Simulation summary

Task: estimate the ωB97M-V//ωB97X-D3(BJ) result for gas-phase bond cleavage in O3⁻ yielding O2 + O⁻ (parent molecule: ozone) (remark: not checked against measurements).
Answer: dissociation energy at 0 K 1.61 eV

Q: What does r2SCAN give for Si_O in beta-gallium sesquioxide (4i site, CN = 3 (Ga), mean d = 1.87 Å)?
A: The distance from the Si atom to its nearest neighbour, O (charge +4) is 1.67 Å, the displacement of the Si atom from the lattice site (charge +4) is 2.42 Å, the distance from the Si atom to its nearest neighbour, O (charge +2) is 1.72 Å, the displacement of the Si atom from the lattice site (charge +2) is 1.58 Å, the distance from the Si atom to its nearest neighbour, O (charge 0) is 1.80 Å and the displacement of the Si atom from the lattice site (charge 0) is 0.64 Å.

Q: What does r2SCAN molecular dynamics give for one impact of a neutral 25 eV H atom on MoS2 monolayer (incident along the normal, aimed at a point 0.1 Å from the highest Mo atom, on a line that passes 1.77 Å from S at the top and 1.80 Å from S at the top, slab at 0 K, depths below the host's highest atom, negative above it) (remark: one trajectory, not a mean)?
A: The distance from the projectile to its nearest atom (at 5.2 fs) is 0.80 Å, the distance from the projectile to its nearest atom (at 6.3 fs) is 1.35 Å, the distance from the projectile to its nearest atom (at 7.3 fs) is 1.60 Å, the distance from the projectile to its nearest atom (at 8.2 fs) is 1.76 Å, the distance from the projectile to its nearest atom (at 10 fs) is 2.56 Å and the distance from the projectile to its nearest atom (at 11 fs) is 3.08 Å.

Task: estimate the LC-ωPBE-D3(BJ)/SMD//B3LYP-D4 result for the aqueous cleavage of the Si-N bond of Si(CH3)(OH)2-NHSiH3 (a cluster model of SiCN) by OH⁻ (3 further explicit waters, etchant at 1 mol/L, associative path) (remark: this method missed its lab check; the change with temperature is unreliable; ωB97M-V's Si-N barriers are far below those from measured etch rates).
Answer: log10 of the Eyring rate per bond in s⁻¹ (80 °C, 1 mol/L of etchant) 0.3

Task: estimate the RPBE on r2SCAN+rVV10 geometries result for one Al atom on free-standing 1L 1H-MoS2 with a 21.8°-misoriented 5-7 tilt boundary with Mo-Mo bonds (remark: not checked against measurements; the top is a crossing of two electronic states; assumes that the spin changes freely; leaving the opening costs more).
Answer: barrier to pass through the sheet from its deepest site 0.35 eV

Task: estimate the ωB97M-V//ωB97X-D3(BJ) result for dissociative electron attachment to gas-phase HfF(OH)2 forming OH⁻ and HfF(OH) (remark: not checked against measurements).
Answer: thermochemical threshold energy at 0 K 3.65 eV

Q: What does r2SCAN + one-dimensional multiphonon theory with HSE06 coupling give for As_Si–V_C in 4H-carborundum (P6_3mc) (on the hexagonal C and hexagonal Si sites, net moment 1 μB at charge +2 and 0 μB at charge +1) (remark: from an extrapolated curve; other routes probably dominate; such values missed their lab check badly, and real capture can be far faster)?
A: The direct multiphonon capture cross-section at 300 K (electron capture at charge +2) is 4.4e-24 cm².

Task: estimate the HSE06 on r2SCAN geometries result for the nearest metal to an H on metal at an O vacancy holding one H (charge +1) in amorphous 5:1:6 indium-gallium-zinc oxide (remark: such values missed their lab check, which had only other elements; a learned potential made the glass).
Answer: size of the quadrupole coupling C_Q of ¹¹⁵In (mean over 4 sites where that is In) 320 MHz, size of the quadrupole coupling C_Q of ¹¹⁵In (lowest of 4 sites where that is In) 209 MHz, size of the quadrupole coupling C_Q of ¹¹⁵In (highest of 4 sites where that is In) 454 MHz and scatter (1σ) of the size of the quadrupole coupling C_Q of ¹¹⁵In (over 4 sites where that is In) 118 MHz

Q: What does r2SCAN give for Si adsorbed on Al-terminated NiAl(100) (CsCl structure, one adatom per cell) (periodic surface cell of 131 Å²) (remark: not checked against measurements)?
A: The fraction of reflected electrons that keep their in-plane wavevector is 0.78 and the fraction of electrons reflected into another band is 0.03.

Q: What does r2SCAN on r2SCAN+rVV10 geometries give for the reaction Si-N + HF → Si-F + H-N of one molecule with one Si-N bond in Si40O40N18C10H14 model of amorphous SiOCN with 11 at.% hydrogen (lowest value found among bonds of this type) (remark: barely checked against measurements; the glass is a bond-switching model; probably about 0.2 eV too low, to judge by coupled cluster on molecules; the molecule may have easier ways to react)?
A: The transition-state energy (relative to the free gas and the empty glass) is 0.01 eV.

Task: estimate the scalar-relativistic r2SCAN result for an isolated pair of neutral Rh and Pd atoms (lowest electronic state found, classical scattering by the repulsive part of the potential, by centre-of-mass energy) (remark: not checked against measurements).
Answer: momentum-transfer cross section (at 100 eV) 4.74 Å², momentum-transfer cross section (at 300 eV) 3.10 Å², momentum-transfer cross section (at 1000 eV) 1.82 Å² and momentum-transfer cross section (at 3000 eV) 1.00 Å²

Q: What does HSEsol give for Li_Mg in magnesium monoxide (MgO) (charge-state-specific ground-state geometry) (remark: not checked against measurements)?
A: The relaxation volume (charge 0) is 0.1 Å³.

Task: estimate the HSE06 on r2SCAN geometries result for an O atom (bonded to 1 In and 2 Ga at 1.82 to 2.19 Å) in amorphous In-Ga-O with In:Ga = 1:1 (melt-quench model no. 2, without defects) (remark: such values missed their lab check; a learned potential made the glass).
Answer: quadrupole coupling C_Q of ¹⁷O 5.12 MHz

Task: estimate the r2SCAN+rVV10 result for Hf0.5Zr0.5O2 in the tetragonal P42/nmc structure with Al replacing 12.5% of the cations, charge-balanced by vacancies on 3.12% of the O sites (ε_xx = ε_yy = -2% referred to the polar phase's (001) plane, this phase's own lowest-energy orientation, one SQS realization, Hf14Zr14Al4O62) (remark: the tetragonal cell is distorted, and is tetragonal only on average).
Answer: effective coordination number of Al 4.3, mean bond length of Al 1.818 Å, effective coordination number of Hf 6.5, mean bond length of Hf 2.118 Å, effective coordination number of Zr 6.7 and mean bond length of Zr 2.143 Å

Q: What does B2GP-PLYP-D3(BJ)//ωB97X-D3(BJ) give for gaseous Mo(acac)2⁻ (quartet, rearranged, anion of: bis(acetylacetonato)molybdenum) (remark: the doublet is spin-contaminated, so the true gap may differ much; a ground state's spin is unsure)?
A: The electronic energy of the doublet relative to the quartet is 0.04 eV.

Task: estimate the PBE0-D3(BJ)//ωB97X-D3(BJ) result for the dissociative attachment of a free electron to MgHCl (gas phase, products MgH⁻ and Cl) (remark: not checked against measurements).
Answer: thermochemical threshold energy at 0 K 3.96 eV

Task: estimate the r2SCAN+rVV10 result for layered hexagonal AlN doped with 33.3 cat% Ga, held flat (fully relaxed, single Al32Ga16N48 SQS).
Answer: mean Bader charge of Al 2.52 e, mean Bader charge of Ga 1.73 e and mean Bader charge of N -2.26 e

Q: What does harmonic transition-state theory on optB88-vdW//rev-vdW-DF2 give for the reaction SiHCH3* → SiCH3* + H* on Si-terminated C54-TiSi2(111) (remark: the same calculation in rev-vdW-DF2 missed its lab check on barriers)?
A: The log10 of the forward rate constant in s⁻¹ (200 °C) is 8.3, the log10 of the forward rate constant in s⁻¹ (300 °C) is 9.1, the log10 of the forward rate constant in s⁻¹ (400 °C) is 9.6 and the log10 of the backward rate constant in s⁻¹ (300 °C, per site at unit coverages) is 9.4.

Q: What does HSE06 (partly with r2SCAN force constants) + T-matrix give for Cl_P in zinc-blende aluminum monophosphide (F-43m) (defect charge of +2) (remark: not checked against measurements; the defect's scattering is probably a little low; a weak resonance can come from the cell's size)?
A: The resonant phonon-scattering frequency is 2.5 THz.

Q: What does HSE06 give for missing oxygen atom in an amorphous InGaZnO4 network quenched at 270 K/ps (average over 4 sites, each O site surrounded by 2 In + 1 Ga) (remark: a learned potential made the glass; probably too shallow; leaves out levels buried in the valence band; some of its traps are shallow in r2SCAN, and may ionise in a larger cell)?
A: The filled Kohn-Sham defect level relative to the conduction band minimum (charge 0) is -1.60 eV.

Q: What does r2SCAN-D4//ωB97X-D3(BJ) give for the gas-phase dissociative ionization e⁻ + Ru(allyl)I(CO) → Ru(allyl)(CO)⁺ + I + 2 e⁻ (remark: not checked against measurements)?
A: The thermochemical threshold energy at 0 K is 10.07 eV.

Task: estimate the r2SCAN result for niobium(III) nitride (NbN) (Fm-3m) (fully relaxed (111)[11-2] shear deformation) (remark: this method missed its lab check; in r2SCAN the structure is unstable, or nearly so, even before it's strained; earlier instabilities weren't tested).
Answer: ideal shear strength (first peak of the true stress) 10.7 GPa and ratio of the ideal strength to the shear modulus 0.080

Task: estimate the PBE0-D3(BJ)//ωB97X-D3(BJ) result for the gas-phase dissociative ionization e⁻ + Nb(NtBu)Cl → NbCl + NtBu⁺ (rearranged) + 2 e⁻ (remark: not checked against measurements).
Answer: thermochemical threshold energy at 0 K 11.19 eV

Q: What does r2SCAN+rVV10 give for MeSH adsorbed on amorphous Al2O3 with 7.2 OH per nm² (molecular adsorbate, areal density 0.90 nm⁻²) (remark: not checked against measurements; one small patch, and a learned potential made the glass; the surface is metastable, as it has a lower form)?
A: The adsorption energy (negative if bound) is -0.80 eV.

Q: What does detailed balance with unit sticking on optB88-vdW//rev-vdW-DF2 give for HN(CH3)2 adsorbed on the Al-terminated Al3Ti(110) surface (remark: the same calculation in rev-vdW-DF2 missed its lab check on binding energies)?
A: The log10 of the desorption rate constant in s⁻¹ (200 °C) is 5.3, the log10 of the desorption rate constant in s⁻¹ (300 °C) is 7.2 and the log10 of the desorption rate constant in s⁻¹ (400 °C) is 8.6.

Task: estimate the r2SCAN + Boltzmann transport with a constant relaxation time result for PtPb (P6_3/mmc) (r2SCAN-relaxed structure) (remark: this method missed its lab check on Hall coefficients for a constant mean free path; the mean Hall coefficient's sign depends on the scattering that is assumed).
Answer: ordinary weak-field Hall coefficient at 295 K (negative if electron-like) (field along a) 0.111 ×10⁻¹⁰ m³/C, ordinary weak-field Hall coefficient at 295 K (negative if electron-like) (field along c) 0.058 ×10⁻¹⁰ m³/C and ordinary weak-field Hall coefficient at 295 K (negative if electron-like) (averaged over directions) 0.093 ×10⁻¹⁰ m³/C

Q: What does PBEsol + Landauer transport give for an asymmetric Σ3 (11-1)/(-1-15) grain boundary with a [1-10] tilt axis in bcc Nb (remark: the same calculation in r2SCAN missed its lab check)?
A: The specific resistance is 0.437 fΩ m², the mean electron reflection probability (incident from the (11-1) grain) is 45.0 %, the mean electron reflection probability (incident from the (-1-15) grain) is 46.2 % and the Landauer conductance per area is 1.044 ×10¹⁵ S/m².

Q: What does r2SCAN-D4//ωB97X-D3(BJ) give for the reaction ZrOI2(g) + e⁻ → ZrOI(g) + I⁻(g) (remark: not checked against measurements)?
A: The thermochemical threshold energy at 0 K is 0.59 eV.

Task: estimate the r2SCAN+rVV10 result for the etch step (*Si)2(*SiH)Si(OH) + H2O(g) + NH3(g) → (*Si)(*SiH)Si(OH)2 + *SiH + NH3(g) (H2O breaking the Si-Si back bond, with NH3 as the proton's relay) on hydrogen-passivated Si(100)-2×1 surface with one hydrogen atom on each dimer atom (cell area 1.18 nm²).
Answer: change in the cell's outward dipole (after the step, with any gaseous product gone, from the surface before the step) -0.05 e Å

Q: What does r2SCAN+rVV10 give for the removal of one surface atom as CoF3(g) on initially bare CoSi2(111), ending in a Si-Co-Si trilayer, after adsorbing 8.2 F per nm² (1.10 nm² supercell) (remark: not checked against measurements; an upper bound)?
A: The removal energy (at the easiest site found, with any ligands taken from the surface) is 9.46 eV.

Q: What does ωB97M-V//ωB97X-D3(BJ) give for the dissociative attachment of a free electron to CuF(OH) (gas phase, products Cu(OH)⁻ and F) (remark: not checked against measurements; the double hybrid and the other functionals disagree)?
A: The thermochemical threshold energy at 0 K is 2.97 eV.

Q: What does HSE06 give for Sn_Hf–V_O in monoclinic hafnium(IV) oxide (charge -1, spin 1/2, on the O site with 3 Hf at a mean 2.08 Å, about C1 symmetry, nucleus: Hf with 6 O at 2.03 to 2.24 Å, 3.0 Å from the atom with the most spin)?
A: The net spin on the atom (in its Voronoi cell) is 0.128 electrons, the net s spin on the atom (in its PAW sphere) is 0.002 electrons, the net p spin on the atom (in its PAW sphere) is 0.005 electrons and the net d spin on the atom (in its PAW sphere) is 0.079 electrons.